DFT results

Crystal	Space group	Case	Functional	Result
monoclinic ordered Mg0.5Zn0.5Cl2	C2/m, monoclinic	-	HSE06@PBE	theoretical smallest direct gap 5.916 eV
monoclinic CaTiPd4P4	C2/m, monoclinic	-	r²SCAN	volume 16 Å³/atom
cubic MgZnAl4O8	F-43m, cubic	-	PBEsol	volume 10 Å³/atom
monoclinic Y3InGa3AlN8	Pm, monoclinic	uniaxial strain ∥ [001]: +2%	PET-OMAD-S+D3(BJ) (machine-learned potential)	energy relative to the unstrained cell 1.898 meV/atom; uniaxial stress, positive in tension 2.228 GPa